- monoclinic ZrO2 in P21/c, C on O's site next to Mg on Zr's site, charge -1, spin 1/2, on the O site with 3 Zr at a mean 2.09 Å, about C1 symmetry, nucleus: Zr with 6 O at 2.10 to 2.29 Å and 1 C at 2.38 Å, 2.38 Å from the atom with the most spin: hybrid DFT (HSE06) (remark: this charge is never the stable one; the isotropic part lacks core polarization) ⁹¹Zr anisotropic hyperfine coupling constant b (A∥ = a + 2b) -9.59 MHz
- ordered Hf0.5Zr0.5O2 in Pc, Y atom occupying a Zr lattice site paired with a H interstitial, polar orthorhombic phase, Hf and Zr in alternate (001) planes, charge -1, spin 1/2, about C1 symmetry, nucleus: Zr with 7 O at 2.11 to 2.28 Å and 1 H at 2.50 Å, with the most spin: r2SCAN on HSE06 geometries (remark: hardly checked against measurements for such a metal; this charge is never the stable one; the orbital term is left out, and may be large; the isotropic part lacks core polarization; in a test radical the isotropic part was over 25% off the all-electron value) ⁹¹Zr anisotropic hyperfine coupling constant b (A∥ = a + 2b) -16.2 MHz